First-principles data

Pb3STeSe in C2/m, #12; TASK (remark: doubtful); hole mass (harmonic mean over directions) 0.178 m_e
Hf2PbSrO6 in Imm2, #44; AK13; mean electronic relative permittivity 4.625; long-wavelength refractive index (mean over directions) 2.151